Sn (space group I4/mmm) by r²SCAN → density 5.263 g/cm³, average distance from each atom to its closest neighbor 2.834 Å, unit-cell edge length a 8.027 Å, lattice parameter c 4.650 Å, mean distance between the tin site and the 4 closest atoms 2.851 Å [experimental value: Sn (white, I41/amd): density = 7.304 g/cm³ (293.15 K)]
Pt2CuIn (space group I4/mmm) by GGA-PBEsol → directionally averaged resistivity–mean free path product 10.41 10⁻¹⁶ Ω m², in-plane ρλ product 12.52 10⁻¹⁶ Ω m², ρλ along the c-axis 7.790 10⁻¹⁶ Ω m², ν (Hill average) 0.357, longitudinal sound velocity v_l (polycrystalline) 4.255 km s⁻¹, shear sound speed (polycrystalline) 2.003 km s⁻¹
Nb3Mo3Al2 (space group R32) by PBEsol+DMFT → calculated electronic band gap 0.0 eV
Ru2PtNi (space group Cmmm), +1.6% (100) biaxial strain by HSE03 → calculated electronic band gap 0.0 eV
HfZrVN2 (space group R3m) by HSE → calculated electronic band gap 0.0 eV
Ge4SSeTe2 (space group R-3m) by DFT-LDA → compression modulus 64 GPa
NaSr2InI2Br4 (space group P1), under 2 GPa by BEEF-vdW → calculated electronic band gap 3.1 eV
GaAl2As2Sb (space group P3m1) by r²SCAN → wavenumber of the lowest-lying optical phonon at the Brillouin zone centre (negative if imaginary) 53.11 cm^-1, orientation-averaged phonon thermal conductivity at 300 K 29.59 W/(m K), in-plane (⊥ c) lattice thermal conductivity at 300 K 32.51 W/(m K), c-axis κ_lat at 300 K 23.75 W/(m K), κ_l,avg (300 K, no isotope scattering) 30.15 W/(m K)
La2RuPd (space group Amm2) by PET-OMat-S (machine-learned potential) → V/N 25 Å3/atom
ordered Cd0.2Mg0.6Zn0.2S0.4Te0.6 (space group Cm), -2.4% biaxial strain parallel to (001), zero out-of-plane strain by GGA-PBEsol → wavenumber of the lowest-lying optical phonon at the Brillouin zone centre (negative if imaginary) 32.03 cm^-1
FePt3B2 (space group Fmm2) by PET-OMat-S (machine-learned potential) (remark: without LO-TO splitting) → ω_max(Γ) 360 cm^-1
MgTaCu4 (space group F-43m) by vdW-DF-C09 (remark: doubtful: it includes the strain energy of another functional's geometry) → formation enthalpy 0.1 eV per atom
YInSc2Te2 (space group P4mm), +1.6% (001) biaxial strain by GGA-PBEsol → V/N 26 Å3/atom
ZrHf2S3Se3 (space group P3m1) by rVV10 → orientationally averaged effective hole mass (harmonic average) 0.298 m0, Hill shear modulus 23.70 GPa, E_Hill 58.73 GPa, elastic modulus C11 122.3 GPa, elastic modulus C12 26.18 GPa
W2CuAl (space group Pmmm), on the lattice of Ti2CuAl by HSE → density of electronic states g(E) within roughly 0.2 eV on either side of the Fermi level 0.445 states/eV per atom, mean carrier speed at the Fermi energy 5.492 10⁵ m/s
ordered Sr0.5Ca0.5GeSe2 (space group P2/m), +1.2% (001) biaxial strain by r²SCAN → V/N 26 Å3/atom